Computed values

Calculations on N at the (11-22)[1-100] symmetric tilt grain boundary in hcp Ru (1.06 solute atoms per nm²) with DFT (PBEsol) (remark: the same calculation in r2SCAN missed its lab check) yield a segregation energy from its most stable site in bulk Ru (negative if bound) (most stable site) of -0.63 eV.